DFT results

When the gas-phase dissociative ionization e⁻ + SnH(NMe2) → SnH⁺ + NMe2 + 2 e⁻ is calculated with r²SCAN-D4//ωB97X-D3(BJ) (remark: not checked against measurements), the Eth (thermochemical, 0 K) is 10.02 eV.

We ran ωB97M-V//ωB97X-D3(BJ) on the gas-phase ion-pair formation e⁻ + TiCp(OMe)2 → Ti(OMe)2⁺ + Cp⁻ + e⁻ (remark: not checked against measurements) and found that its Eth (thermochemical, 0 K) is 8.59 eV.

When the gas-phase electron–BHCl₂ collision process yielding the BCl₂⁺ fragment ion, a neutral H atom and 2 free electrons is calculated with ωB97M-V//ωB97X-D3(BJ) (remark: not checked against measurements), the Eth (thermochemical, 0 K) is 11.72 eV.

We ran B2GP-PLYP-D3(BJ)//ωB97X-D3(BJ) on the gas-phase dissociative electron attachment e⁻ + MoCp2H → MoCpH + Cp⁻ (remark: not checked against measurements; a ground state's spin is unsure) and found that its Eth (thermochemical, 0 K) is 3.40 eV.

We ran CCSD(T)//ωB97X-D3(BJ) on the gas-phase dissociative ionization e⁻ + AlOBr → AlBr⁺ + O + 2 e⁻ (remark: not checked against measurements) and found that its Eth (thermochemical, 0 K) is 13.45 eV.

When the gas-phase dissociative ionization e⁻ + AlMe(NMe3) → AlMe⁺ + NMe3 + 2 e⁻ is calculated with r²SCAN-D4//ωB97X-D3(BJ) (remark: not checked against measurements), the Eth (thermochemical, 0 K) is 8.16 eV.

We ran PBE0-D3(BJ)//ωB97X-D3(BJ) on the gas-phase dissociative ionization e⁻ + Hf(OMe)4(NHMe2) → Hf(OMe)3(NHMe2)⁺ + OCH3 + 2 e⁻ (remark: not checked against measurements) and found that its Eth (thermochemical, 0 K) is 8.86 eV.

When dissociative electron attachment to gas-phase SnF(OH)₃ forming OH⁻ and SnF(OH)₂ is calculated with CCSD(T)//ωB97X-D3(BJ) (remark: not checked against measurements), the Eth (thermochemical, 0 K) is 2.06 eV.

We ran PBE0-D3(BJ)//ωB97X-D3(BJ) on the gas-phase dissociative electron attachment e⁻ + WO(OMe) → WO + OCH3⁻ (remark: not checked against measurements; a ground state's spin is unsure) and found that its Eth (thermochemical, 0 K) is 3.12 eV.

When the gas-phase dissociative electron attachment e⁻ + IrCp(CO)(SMe2) → IrCp(SMe2)⁻ + CO is calculated with PBE0-D3(BJ)//ωB97X-D3(BJ) (remark: not checked against measurements), the Eth (thermochemical, 0 K) is 2.51 eV.

We ran r²SCAN-D4//ωB97X-D3(BJ) on the gas-phase dissociative ionization e⁻ + Rh(acac)(CO) → Rh(CO) + acac⁺ (rearranged) + 2 e⁻ (acac: acetylacetonato) (remark: not checked against measurements) and found that its Eth (thermochemical, 0 K) is 12.11 eV.

We ran r²SCAN-D4//ωB97X-D3(BJ) on the gas-phase dissociative electron attachment e⁻ + Ti(NH2)3(NMe2) → Ti(NH2)3 + NMe2⁻ (remark: not checked against measurements) and found that its Eth (thermochemical, 0 K) is 2.79 eV.

When the gas-phase dissociative ionization e⁻ + ZrHCl → ZrH⁺ + Cl + 2 e⁻ is calculated with r²SCAN-D4//ωB97X-D3(BJ) (remark: not checked against measurements), the Eth (thermochemical, 0 K) is 11.97 eV.

When the dissociation of an isolated MnH(CO)₃ molecule into Mn(CO)₃ and H⁻ upon capture of a free electron is calculated with ωB97M-V//ωB97X-D3(BJ) (remark: not checked against measurements; a ground state's spin is unsure), the Eth (thermochemical, 0 K) is 1.83 eV.

We ran CCSD(T)//ωB97X-D3(BJ) on the gas-phase ion-pair formation e⁻ + iPr-fmd → (CH3)2CHNCHN⁻ + iPr⁺ + e⁻ (parent molecule: the neutral radical of the N,N'-diisopropylformamidinato ligand) (remark: not checked against measurements) and found that its Eth (thermochemical, 0 K) is 8.75 eV.

When the gas-phase electron-impact dissociative ionization RuH(PF₃) + e⁻ → H⁺ + Ru(PF₃) + 2e⁻ is calculated with r²SCAN-D4//ωB97X-D3(BJ) (remark: not checked against measurements), the Eth (thermochemical, 0 K) is 16.47 eV.

When the gas-phase dissociative ionization e⁻ + SiClBrI2 → SiBrI2⁺ + Cl + 2 e⁻ is calculated with B2GP-PLYP-D3(BJ)//ωB97X-D3(BJ) (remark: not checked against measurements), the Eth (thermochemical, 0 K) is 11.56 eV.

We ran CCSD(T)//ωB97X-D3(BJ) on the gas-phase dissociative ionization e⁻ + AlMe2(O2CH) → AlMe2 + O2CH⁺ (rearranged) + 2 e⁻ (remark: not checked against measurements) and found that its Eth (thermochemical, 0 K) is 13.60 eV.

When the gas-phase dissociative electron attachment e⁻ + HMe-amd → CH3NC(CH3)NH + CH3⁻ (parent molecule: N,N'-dimethylacetamidine) is calculated with ωB97M-V//ωB97X-D3(BJ) (remark: not checked against measurements), the Eth (thermochemical, 0 K) is 3.31 eV.

We ran PBE0-D3(BJ)//ωB97X-D3(BJ) on the gas-phase dissociative electron attachment e⁻ + Ir(EtCp)2 → Ir(EtCp) + EtCp⁻ (remark: not checked against measurements) and found that its Eth (thermochemical, 0 K) is 2.97 eV.

When the gas-phase electron–TaOF₂ collision process yielding the TaF₂⁺ fragment ion, a neutral O atom and 2 free electrons is calculated with B2GP-PLYP-D3(BJ)//ωB97X-D3(BJ) (remark: not checked against measurements), the Eth (thermochemical, 0 K) is 16.18 eV.

When the gas-phase dissociative electron attachment e⁻ + SiCpMe3 → SiMe3 + Cp⁻ is calculated with ωB97M-V//ωB97X-D3(BJ) (remark: not checked against measurements), the Eth (thermochemical, 0 K) is 1.52 eV.

When the gas-phase dissociative ionization e⁻ + SnCl2(NH2)2 → SnCl(NH2)2 + Cl⁺ + 2 e⁻ is calculated with PBE0-D3(BJ)//ωB97X-D3(BJ) (remark: not checked against measurements), the Eth (thermochemical, 0 K) is 16.67 eV.

When the dissociation of an isolated MnI(CO) molecule into Mn(CO) and I⁻ upon capture of a free electron is calculated with PBE0-D3(BJ)//ωB97X-D3(BJ) (remark: not checked against measurements; a ligand is only loosely held, with no true bond), the Eth (thermochemical, 0 K) is 0.30 eV.

We ran B2GP-PLYP-D3(BJ)//ωB97X-D3(BJ) on the gas-phase ion-pair formation e⁻ + MoO2Cl2(SMe2) → MoOCl2(SMe2)⁺ + O⁻ + e⁻ (remark: not checked against measurements) and found that its Eth (thermochemical, 0 K) is 11.55 eV.

We ran B2GP-PLYP-D3(BJ)//ωB97X-D3(BJ) on the gas-phase ion-pair formation e⁻ + AlH2(NMe3) → AlH2⁻ + NMe3⁺ + e⁻ (remark: not checked against measurements) and found that its Eth (thermochemical, 0 K) is 7.96 eV.

We ran r²SCAN-D4//ωB97X-D3(BJ) on e + SiF(NH₃) → NH₃ + SiF+ + 2e (dissociative ionization, gas phase) (remark: not checked against measurements) and found that its Eth (thermochemical, 0 K) is 8.46 eV.

When the gas-phase dissociative electron attachment e⁻ + MoOCl(NMe2) → MoOCl⁻ + NMe2 is calculated with r²SCAN-D4//ωB97X-D3(BJ) (remark: not checked against measurements; a ground state's spin is unsure), the Eth (thermochemical, 0 K) is 1.99 eV.

When the reaction SiH₃O(g) + e⁻ → Si(O)H₂⁻(g) + H(g) (parent molecule: siloxy radical) is calculated with CCSD(T)//ωB97X-D3(BJ) (remark: not checked against measurements), the Eth (thermochemical, 0 K) is 0.43 eV.

We ran B2GP-PLYP-D3(BJ)//ωB97X-D3(BJ) on the gas-phase electron-impact dissociative ionization IrClBr₂ + e⁻ → Br⁺ + IrClBr + 2e⁻ (remark: not checked against measurements) and found that its Eth (thermochemical, 0 K) is 13.81 eV.

We ran PBE0-D3(BJ)//ωB97X-D3(BJ) on the SiH₃ + rearranged OCH₂CF₃⁺ + 2e⁻ channel in the electron ionization of gas-phase SiH₃(OCH₂CF₃) (remark: not checked against measurements) and found that its Eth (thermochemical, 0 K) is 12.42 eV.

When the gas-phase ion-pair formation e⁻ + Al(OiPr)3 → Al(OiPr)2⁻ + OiPr⁺ (rearranged) + e⁻ is calculated with ωB97M-V//ωB97X-D3(BJ) (remark: not checked against measurements), the Eth (thermochemical, 0 K) is 8.98 eV.